Computed values

* NaAcSe2 (I41/amd): HSE06 hybrid DFT calculated smallest direct gap 3.15 eV, calculated Eg^SOC 2.95 eV, calculated minimum direct band gap with spin-orbit coupling 2.99 eV
* potassium lithium gallium fluoride K₂LiGa₃F₁₂ (R-3m): r2SCAN meta-GGA calculated smallest direct gap 6.48 eV
* potassium yttrium mercury selenide KYHgSe₃ (Cmcm): HSE06 hybrid DFT calculated smallest direct gap 2.21 eV, calculated Eg^SOC 2.10 eV, calculated minimum direct band gap with spin-orbit coupling 2.10 eV
* Ca₇H₁₂I₂ (P-6): HSE06 hybrid DFT calculated smallest direct gap 4.57 eV, calculated Eg^SOC 4.13 eV, calculated minimum direct band gap with spin-orbit coupling 4.52 eV
* Ag3TeS3I (R3m): r²SCAN+rVV10 calculated smallest direct gap 1.36 eV, calculated Eg^SOC 1.22 eV
* thallium uranium plutonium selenide Tl₃U₂PuSe₆ (C2/m): HSE06 hybrid DFT calculated smallest direct gap 1.04 eV
* thallium calcium copper fluoride Tl₃CaCu₂F₉ (P-3m1): HSE06 hybrid DFT calculated smallest direct gap 3.44 eV
* Dy₄B₆O₁₅ (C2/c): HSE06 hybrid DFT (remark: 4f levels left out) calculated smallest direct gap 7.34 eV